When C diffusion along the Σ5 (001) twist grain boundary in fcc Cu is calculated with DFT-PBEsol (remark: the same calculation in r2SCAN missed its lab check), the activation energy for diffusion along [310] (including any defect formation energy) is 0.75 eV.